- amorphous GeSe, reaction Ge-Ge + HCl → Ge-Cl + H-Ge of one molecule with one Ge-Ge bond, at one 2.52 Å bond picked as typical, with the attacked Ge bonded to 4 Ge, and the leaving Ge to 2 Se and 2 Ge at angles of 85°, 114° and 120° to the bond, in the product: r²SCAN+rVV10 (remark: a learned potential made the glass; other bonds change too) q_Bader(attacked Ge) 0.45 e, Bader charge on the leaving Ge atom 0.81 e, Bader effective charge of the Cl atom originating from the molecule -0.57 e, atoms-in-molecules (AIM) net charge of the transferred hydrogen -0.30 e